1. Mo2Pt [C2/m]: r²SCAN volume 15 Å³/atom
2. Ti13Pt19N6 (110) [Pm-3m]: PBEsol surface energy 2.3 J/m2
3. ZrTeO4 [P21/c]: r²SCAN shear modulus 25 GPa, Young's modulus 63 GPa
4. PtInTe [R-3m]: r2SCAN+rVV10 volume 24 Å³/atom
5. InGa3SeS3 [P63/mmc]: the study of doping limits (r2SCAN+rVV10, against HSE06's band edges) p-type doping limit above the valence-band top -0.14 eV, n-type doping limit below the conduction-band bottom 0.10 eV, higher doping limit 0.10 eV
6. Ba4Sr4Y4Al3SiO17N2F [Cm], gap: HSE06, wavelength: 589, thickness: 500: r2SCAN with independent particles and HSE06's gap spread of the onset of absorption between polarisations 0.48 eV, absorption coefficient at 589 nm 0.00 per μm, limiting solar efficiency of a film 500 nm thick 0.0 %, electronic permittivity by independent particles 3.76, Abbe number 37.9
7. Sc2TeI4 [Im-3m]: r2SCAN+rVV10 density 4.52 g/cm³, energy above competing phases 58 meV/atom, cohesive energy 3.77 eV/atom
8. Ac3SnS2 [Pmma]: r²SCAN magnetic moment 0.0 μB/atom
9. Pt2GaO6 (100) [P42/mnm]: r²SCAN work function 7.0 eV
10. Dy5Lu3Ir2Ga2 [F-43m]: r²SCAN volume 24 Å³/atom
11. SrAcAlTiO6 [F-43m]: HSE06, of the electrons alone, at long wavelengths refractive index 2.085, birefringence 0.000
12. strontium thorate [R3c]: r²SCAN magnetic moment 0.0 μB/atom
13. KHfO3 [Pm-3m]: r²SCAN shear modulus 71 GPa, Young's modulus 183 GPa
14. CsPa2P3 (0001) [P-3m1]: r²SCAN surface energy 0.4 J/m2
15. Al4Nb3O14 [P3]: r²SCAN formation energy -3.0 eV/atom
16. Sc2HfFe5Co [P-3m1]: r²SCAN mean energy of a set of vacancies 2.83 eV
17. Ca18OsO19 [R-3]: r²SCAN formation energy -3.0 eV/atom
18. Ag2MnTeO6 [P6322]: r2SCAN+U+rVV10 volume 13 Å³/atom
19. Y7SnN7 [P4/mmm]: r²SCAN formation energy -1.8 eV/atom
20. Ti3InB [Pm-3m]: r²SCAN volume 16 Å³/atom
21. Ni2InSnO6 [R3]: r²SCAN magnetic moment 0.0 μB/atom
22. Ti5NbC4 [C2/m], (001) surface: r²SCAN work function 3.1 eV
23. RbMo2O4 [P21/m]: r²SCAN density 5.69 g/cm³, energy above competing phases -16 meV/atom, cohesive energy 5.40 eV/atom
24. LaGeSbO6 [P312]: HSE06 formation energy -2.2 eV/atom
25. Mg2Hf7O2N7 [I4/mmm]: a learned potential, on a structure that the potential relaxed and DFT didn't volume by a learned potential, on a structure that it relaxed and DFT didn't 11.18 Å³ per atom, formation energy by a learned potential, on a structure that it relaxed and DFT didn't -2.099 eV per atom, energy above rivals by a learned potential, on a structure that it relaxed and DFT didn't 77 meV per atom
26. AlIr2O6 (10-1) [C2/m]: r²SCAN surface energy 1.6 J/m2
27. MgCd2O3 [P-3m1]: r²SCAN formation energy -1.8 eV/atom
28. TiPtAl [Pnma]: r²SCAN volume 16 Å³/atom
29. Ba3Ca2As3 [P63/mcm], (0001) surface: r²SCAN (remark: on (0001), N next to Ba and Ca, H to As, Ba and Ca) barrier to splitting adsorbed NH3 in r2SCAN 0.80 eV, transition-state energy for splitting NH3 in r2SCAN -0.1 eV
30. CsPa3O2N4 [C2/c]: r2SCAN+rVV10 magnetic moment 0.0 μB/atom
31. Cr2O3 [Pbcn], (100) surface: r²SCAN adsorption energy of whole H2 in r2SCAN -0.26 eV
32. chalcopyrite zinc germanium phosphide (101): r2SCAN+rVV10 surface energy 1.1 J/m2